DFT results

[harmonic transition-state theory on RPBE//rev-vdW-DF2] the reaction HCOOH* → HCO* + OH* on Rh(211) precovered with 2.8 CH2CHCH2 per nm², 1.07 nm² cell (remark: the layer rearranges into a higher form than its reference, and a lower one may exist; any barrier to entering the layer is left out): log10 of the reaction probability per collision from the gas (300 °C, if the layer doesn't block it) = -14.6